DFT results

[PBEsol] In₂Al₂AsSb₃ [Pmm2, no. 25], (100) biaxial strain, ε = -0.8%: calculated smallest direct gap = 0.417 eV